Computed values

The etch step (*Ge)SiF3 → *GeF + SiF2(g) (SiF2 leaving) on hydrogen-terminated germanium (111) with one Ge-H bond per top-layer atom (cell area 1.25 nm²) was studied in r2SCAN+rVV10, where its change in supercell dipole along the outward surface normal, from the pre-reaction surface to the post-reaction surface free of gaseous products equals 0.05 e Å.
V_O + H near the interface of m-HfO₂(001) on amorphous SiO₂ (m-HfO₂ side of interface 1, defect-interface separation 2.5 Å) was studied in HISS (remark: one site in one model; a metastable level in HSE06; the passivant doesn't stay bonded at the defect; its depth differs with its charge; the same calculation in HSE06 missed its lab check), where its defect level (+3/+2) measured from the valence band edge of monoclinic HfO₂ equals 3.84 eV.
Within r2SCAN+rVV10//rev-vdW-DF2, HN(CH₃)₂* → N(CH₃)₂* + H* on the Sc/Si-terminated ScSi(010) surface (lattice constants c < a < b) (remark: the same calculation in rev-vdW-DF2 missed its lab check) is found to have a reaction barrier measured from the adsorbed reactant of 0.97 eV and an apparent activation energy relative to the gas-phase reactant of -0.26 eV.
Within rev-vdW-DF2, the dissociation of adsorbed PF₃ into adsorbed PF₂ and F on Ni/Si-terminated NiSi(010) (b < a < c setting) is found to have a TS P···F distance (bond cleavage) of 1.92 angstrom, a ν_imag of the transition state (magnitude, slab frozen) of 168 cm^-1, a net Bader charge on the adsorbate in the activated complex of -0.42 e and a zero-point energy contribution to the forward activation barrier of -0.04 eV.